Computed values

fluorinated monoclinic HfO2(-111), with 18.3 F per nm², recoil ejection of HfF from the surface, kick 25° from the outward normal at a random open azimuth to the group HfF as a whole, which has 3 Hf-O and 4 Hf-F bonds to the surface and whose Hf lies 1.78 Å below the highest atom, 1.31 nm² cell at 0 K by r2SCAN molecular dynamics (remark: not checked against measurements; may be off, as the trajectory didn't conserve energy well) => estimated outward kinetic energy of the ejected HfF4 after a recoil of 13 eV 0.04 eV